tetragonal LaPd₂Al₂ (space group P4/nmm), (112) face | r2SCAN | γ_surf: 1.19 J m⁻²
hexagonal BaAgAs (space group P6₃/mmc), (10-11) face | r2SCAN | γ_surf: 0.70 J m⁻²
orthorhombic SrAu₃In₃ (space group Pmmn), (121) face | r2SCAN | γ_surf: 0.68 J m⁻²
cubic KBaBiWO₆ (space group F-43m), (111) face | r2SCAN (remark: may be polar) | γ_surf: 1.16 J m⁻²
tetragonal AgHg₂InS₄ (space group I-42m), (101) face | r2SCAN+rVV10 | γ_surf: 0.41 J m⁻²
Ni3Pt4Ga (space group I4/mmm), (114) surface | r2SCAN | γ_surf: 1.65 J m⁻²
monoclinic Ca₂ZnGa₃ (space group Cm), (20-1) face | r2SCAN | γ_surf: 0.72 J m⁻²
chalcopyrite ZnGeSb₂, (101) face | r2SCAN | γ_surf: 0.62 J m⁻²
triclinic La₁₂Ga₂₀O₄₇S (space group P1), (-111) face | r2SCAN | γ_surf: 1.10 J m⁻²
triclinic Cd₁₅Be₈TaO₂₄ (space group P1), (010) face | r2SCAN | γ_surf: 0.70 J m⁻²
AgZnGaSe3 (space group I-42d), (110) surface | r2SCAN | γ_surf: 0.35 J m⁻²
monoclinic Ca₂Fe₇O₁₁ (space group C2/m), (10-1) face | r2SCAN+rVV10 | γ_surf: 1.75 J m⁻²
orthorhombic CsTlF₄ (space group Pbcm), (102) face | r2SCAN (remark: perhaps lowered by a distortion) | γ_surf: 0.31 J m⁻²
hexagonal La₃AgSnS₇ (space group P6₃), (0001) face | r2SCAN+rVV10 | γ_surf: 0.86 J m⁻²
chalcopyrite CdSnAs₂ (space group I-42d), (211) face | r2SCAN | γ_surf: 0.60 J m⁻²
MgPdTe (space group F-43m), (210) surface | r2SCAN | γ_surf: 0.70 J m⁻²